DFT results

| Compound | Case | Method | Remark | Result |
|---|---|---|---|---|
| α-cristobalite SiO2(101) with 4.9 single silanols per nm² | C atom (in C2H6AlO; bonded to 2 H, C and Al) of the adsorbed product of the step O-AlEt2* + H2O → O-AlEt(OH)* + C2H6 (earlier: AlEt3 monomer binds at O-H and loses Et as C2H6), coverage 0.61 per nm² | HSE06 ΔSCF on r²SCAN+rVV10 geometries | not checked against measurements; the product may have lower forms | C 1s BE shift from C bound to 2 H, C and Al in gas-phase TEAl -0.27 eV |
| clean Mo(110) | C atom (bonded to 3 H and C; C-C 1.51 Å) of intact adsorbed acetone, coverage 0.89 per nm² | PBEsol ΔSCF on r²SCAN+rVV10 geometries | not checked against measurements | core-level C 1s binding-energy shift (relative to C bonded to 3 H and C in gaseous acetone, after adding the adsorbate-free surface's work function) -1.85 eV |
| Si(100)-(2×1) with two H atoms per dimer, one at each end | C atom (in C7H10Ru; bonded to 2 H and 2 C) of the adsorbed product of the step Si-H* + Ru(EtCp)(dmpd) → Si-Ru(EtCp)* + Hdmpd (dmpd = 2,4-dimethylpentadienyl), coverage 0.85 per nm² | PBEsol ΔSCF on r²SCAN+rVV10 geometries | not checked against measurements; the product may have lower forms | core-level C 1s binding-energy shift (relative to C bonded to 2 H and 2 C in gaseous Ru(EtCp)(dmpd)) -0.39 eV |
| Ir(111), with a quarter layer of O in fcc hollows (2×2) | C atom (in CO; bonded to O, and to Ir of the surface) of reacted CoCp(CO)2 (split into C6H5CoO (on Ir) and CO (on Ir)), coverage 0.98 per nm² | r²SCAN ΔSCF on r²SCAN+rVV10 geometries | not checked against measurements; other products may be lower | C 1s binding energy shift vs. C bound to O and Co in gaseous CpCo(CO)2 (adsorbate-free surface's work function added) -0.93 eV; initial-state part of the C 1s shift (relative to C bonded to O and Co in gaseous CoCp(CO)2, after adding the adsorbate-free surface's work function) 1.72 eV; final-state (screening) part of the C 1s shift (relative to C bonded to O and Co in gaseous CoCp(CO)2, after adding the adsorbate-free surface's work function) -2.65 eV |
| clean Ru(0001) | C atom (in C8H24N4Ta; bonded to 3 H and N; one of 8 alike) of reacted Ta(NMe2)5 (split into C8H24N4Ta (on Ru) and C2H6N (on Ru)), coverage 0.99 per nm² | r²SCAN ΔSCF on r²SCAN+rVV10 geometries | not checked against measurements; other products may be lower | ΔE$_B$(C 1s) relative to C bound to 3 H and N in PDMAT vapor, vacuum-referenced by adding the adsorbate-free surface's work function 0.17 eV; initial-state part of the C 1s shift (relative to C bonded to 3 H and N in gaseous Ta(NMe2)5, after adding the adsorbate-free surface's work function) 2.21 eV; final-state (screening) part of the C 1s shift (relative to C bonded to 3 H and N in gaseous Ta(NMe2)5, after adding the adsorbate-free surface's work function) -2.04 eV |
| bare (110) face of RuAl | C atom (bonded to H, 2 C and Co; one of 6 alike) of intact adsorbed CoCp2, coverage 1.00 per nm² | PBEsol ΔSCF on r²SCAN+rVV10 geometries | not checked against measurements; partly dissociated, with a bond stretched by over 18%; at best metastable, as a reacted form is lower | C 1s BE shift from C with 4 bonded H neighbors in CH$_4$ vapor (WF of the adsorbate-free surface added) -1.55 eV |
| 4H-SiC/SiO$_2$ heterostructure formed on the polar faces (model no. 3) | C atom (bonded to 3 Si at 1.78 to 1.79 Å; 3.1 Å from the defect's centre; 0.8 Å into the 4H-SiC from the interface at the C face (000-1) of 4H-SiC) at a C dangling bond (backed by three Si) with added F (charge -2; 0.1 Å into the 4H-SiC from the interface at the C face (000-1) of 4H-SiC) in a stack | r²SCAN ΔSCF on HSE06 geometries | atoms' shifts narrowly missed their lab check; one small model of the interface | E$_B$(C 1s) − ⟨E$_B$⟩(C 1s inside defect-free 4H-SiC) -2.53 eV |
| GaN(0001), with OH on three in four of the top Ga atoms and H2O on the rest | C atom (in C3H9Si; bonded to 3 H and Si; one of 3 alike) of the adsorbed product of the step O-H* + SiMe3(NMe2) → O-SiMe3* + HNMe2, coverage 0.95 per nm² | r²SCAN ΔSCF on r²SCAN+rVV10 geometries | not checked against measurements; the slab has an unscreened polarization field; the surface is metastable, as it has a lower form; the product may have lower forms | C 1s binding energy shift vs. C bound to 3 H and Si in gas-phase DMATMS -0.93 eV; initial-state contribution to the C 1s core-level shift relative to C bonded to 3 H and Si in gas-phase SiMe3(NMe2) 0.11 eV; C 1s final-state shift relative to C bonded to 3 H and Si in gas-phase DMATMS -1.04 eV |
| corundum (Al$_2$O$_3$) | vacancy–C complex (V$_{O}$–C$_{Al}$), charge +3, atom: C with 3 O at 1.29 to 1.30 Å, part of the defect | PBEsol ΔSCF on r²SCAN geometries | such values missed their lab check; less sure, as charge may have moved towards the hole | C 1s BE shift referenced to the carbon-on-aluminum defect with charge +1 0.67 eV |
| bare TiN(100) | C atom (bonded to H and 2 N) of intact adsorbed imidazole, coverage 0.86 per nm² | PBEsol ΔSCF on r²SCAN+rVV10 geometries | not checked against measurements; the hole is probably overscreened in this small cell | core-level C 1s binding-energy shift (relative to C bonded to H and 2 N in gaseous imidazole, after adding the adsorbate-free surface's work function) -2.34 eV |
| bare, unpassivated amorphous InGaZnO$_4$ | C atom (in C2H5O; bonded to 2 H, O and C) of reacted Si(OEt)4 (split into C6H15O3Si (on O and Zn) and C2H5O (on Zn)), coverage 0.86 per nm² | HSE06 ΔSCF on r²SCAN+rVV10 geometries | not checked against measurements; one small patch, and a learned potential made the glass; other products may be lower | core-level C 1s binding-energy shift (relative to C bonded to 2 H, O and C in gaseous Si(OEt)4) -0.11 eV |
| NH$_2$- and NH-covered beta-phase Si$_3$N$_4$(0001) (6.0 and 6.0 per nm², respectively) | C atom (in C12H27HfO3; bonded to O and 3 C; one of 3 alike) of the adsorbed product of the step N-H* + Hf(OtBu)4 → N-Hf(OtBu)3* + tBuOH, coverage 0.67 per nm² | HSE06 ΔSCF on r²SCAN+rVV10 geometries | not checked against measurements; the product may have lower forms | core-level C 1s binding-energy shift (relative to C bonded to O and 3 C in gaseous Hf(OtBu)4) -1.11 eV |
| bare (10-10) face of AlN | C atom (bonded to O, and to Al of the surface) of intact adsorbed CO, coverage 1.08 per nm² | HSE06 ΔSCF on r²SCAN+rVV10 geometries | not checked against measurements; less sure, as electrons probably drifted into a level that the hole pulls down | C 1s binding energy shift relative to C bonded to O in gas-phase CO -3.14 eV |
| pristine monoclinic HfO$_2$(-111) | C atom (bonded to H, 2 C and Ru, and to Hf of the surface) of intact adsorbed Ru(EtCp)2, coverage 0.76 per nm² | HSE06 ΔSCF on r²SCAN+rVV10 geometries | not checked against measurements | core-level C 1s binding-energy shift (relative to C bonded to H, 2 C and Ru in gaseous Ru(EtCp)2, 1.43, 1.43 and 2.18 Å from its heavy neighbours) -0.03 eV |
| Si0.5Ge0.5(100), with OH on each dimer's Si and H on its Ge, on alternate sides of the row | C atom (in CH3; bonded to 3 H, and to Si of the surface) of reacted InMe3 (split into C2H6In (on Ge and O) and CH3 (on Si)), coverage 0.82 per nm² | PBEsol ΔSCF on r²SCAN+rVV10 geometries | not checked against measurements; one random arrangement of the alloy; other products may be lower | C 1s BE shift relative to C coordinated to 3 H and one In in trimethylindium (TMI) vapor -1.15 eV |